Calculated properties

crystal; system; functional; remark; result
am-In2O3; "In atom (bonded to 5 O; 2.98 Å from the defect) at interstitial H (charge -1; as a hydroxyl; nearest metals In at 2.6 Å, In at 2.7 Å, In at 2.8 Å, In at 2.8 Å and In at 2.9 Å)"; HSE06 on r2SCAN geometries; "such values missed their lab check, which had only other elements; a learned potential made the glass; metals trap two of the electrons, and in HSE06 such forms are almost never as stable as charge +1; includes a lasting rearrangement of the glass"; ¹¹⁵In NMR quadrupolar coupling parameter C_Q -156 MHz
low-cristobalite SiO2(101) (single-silanol coverage: 4.9 nm⁻²); band of the O-H stretch of hydrogen-bonded OH bonded to Si (one mode per cell) at the reacting site after the step O-MoOCl3* + NH3 → O-MoOCl2(NH2)* + HCl (earlier: MoOCl4 binds at O-H and loses Cl as HCl), 1.6 nm² cell; r2SCAN+rVV10; the product may have lower forms; "average bond length for the stretching mode 0.977 angstrom; Cartesian interatomic force constant along the bond 41.1 eV/Å²; hydrogen-bonded H···Cl separation 2.09 angstrom"
bare (110)-oriented tantalum surface; C atom (bonded to O and 2 C, and to 2 Ta of the surface) of intact adsorbed acetylacetone (enol), coverage 0.81 per nm²; RPBE ΔSCF on r2SCAN+rVV10 geometries; not checked against measurements; core-level C 1s binding-energy shift (relative to C bonded to O and 2 C in gaseous Hacac, 1.25, 1.43 and 1.50 Å from its heavy neighbours, after adding the adsorbate-free surface's work function) -2.20 eV
Ge; C_Ge-S_Ge pair, at the measured lattice, charge +1, spin 1/2, about C3v symmetry, nucleus: Ge with 4 Ge at 2.45 Å, 7.49 Å from the atom with the most spin, mean of 3 alike; DD-PBE0 on HSE06 geometries; the isotropic part lacks core polarization; "isotropic component of the germanium-73 hyperfine tensor -1.22 MHz; ⁷³Ge axial hyperfine parameter b (defined by A∥ = a + 2b) -0.44 MHz"
perovskite BaZrO3 with 2 Ga substituting for Zr and 1 O vacancy per 8 formula units; lowest arrangement found, stress-free, space group Amm2, pseudocubic axes a ≤ b ≤ c, single domain at 0 K and fixed strain; GGA-PBEsol; the same calculation in r2SCAN+rVV10 missed its lab check; "lowest principal static k-value 37.1; middle principal value of the diagonalised static permittivity tensor 39.4; max. principal static k-value 51.2"
gas-phase protonolysis CrO2Cl2 + CH3CH(CH3)OH → CrO2(CH3CH(CH3)O)Cl + HCl; -; PBE0-D3(BJ)//ωB97X-D3(BJ); the same calculation in ωB97M-V missed its lab check on activation energies; Δ‡H at 298 K (singlet PES, referenced to separated reactants) 41.8 kJ/mol
gas-phase reaction RuCp2 + Si(OCH3)(OSiH3)3 → Ru(CH3O)Cp + Si(OSiH3)3(cyclo[CHCHCHCHCH]); "second reactant: a molecular model of a methoxy group; surface modeled: silica"; PW6B95-D3(BJ)//ωB97X-D3(BJ); "not checked against measurements; another of the model's groups binds in the highest saddle, which may lie too low; a lower saddle may exist"; singlet TS enthalpy at 298 K with respect to the isolated reactants (step 1 of 2) 221.2 kJ/mol
(100) crystal plane of beta-phase ZrF4, as a surface; ligand transfer F* + Zn(C2H5)2 → C2H5* + ZnF(C2H5), which hands C2H5 to a top Zr atom (originally bonded to 6 F), 1.54 nm² cell; ωB97M-V//r2SCAN+rVV10; not checked against measurements; "pre-reaction adsorption energy, negative for a bound state -0.51 eV; net reaction energy including product desorption, relative to the separated reactants 0.83 eV"
baddeleyite-type HfO2; S_O-Zr_Hf pair, charge -1, spin 1/2, on the O site with 3 Hf at a mean 2.08 Å, about C1 symmetry, nucleus: Hf with 6 O at 2.04 to 2.34 Å and 1 S at 2.37 Å, 4.47 Å from the atom with the most spin; PBEsol on HSE06 geometries; -; atomic spin population (Voronoi partitioning) 0.003 electrons
α-Al2O3; La_Al-O_i pair, in its lowest form at each charge; DD-r2SCAN; "the supercell may bias an open shell's anisotropy; not checked against measurements"; "minimum eigenvalue of the elastic dipole tensor P(q = +1), electron chemical potential at the VBM (positive for a defect that expands the host) 37.1 eV; second-largest principal value of the elastic dipole tensor P_ij at q = +1 with the Fermi level at the valence band edge (positive sign for expansion) 45.2 eV; largest principal value of the elastic dipole tensor in charge state +1 with the Fermi level at the VBM (positive for lattice expansion) 57.7 eV"
indium gallium oxide (amorphous, 2 In per 1 Ga); "O atom (bonded to 3 In and 1 Ga; 3.82 Å from the defect) at an O vacancy (charge 0; the missing O was bonded to 1 In and 2 Ga; nearest metals Ga at 1.7 Å, Ga at 2.0 Å, In at 2.4 Å, In at 2.9 Å and Ga at 3.7 Å)"; HSE06 on r2SCAN geometries; "such values missed their lab check; a learned potential made the glass; it may ionize in a larger cell"; ¹⁷O QCC (C_Q) 2.62 MHz
gaseous Rh(NH2)3; name: triamidorhodium; binary-encounter-Bethe (BEB) theory on Hartree-Fock orbitals with an ωB97M-V threshold; not checked against measurements; "k_iz (Maxwellian, T_e = 2 eV) 5.6e-16 m³/s; k_iz (Maxwellian, T_e = 3 eV) 3.6e-15 m³/s; k_iz (Maxwellian, T_e = 5 eV) 2e-14 m³/s; k_iz (Maxwellian, T_e = 10 eV) 9.6e-14 m³/s"